Computed values

the Σ7 (21-30)[0001] symmetric tilt grain boundary in hcp Os was studied in r2SCAN, where its shortest Os-Os distance equals 2.46 Å.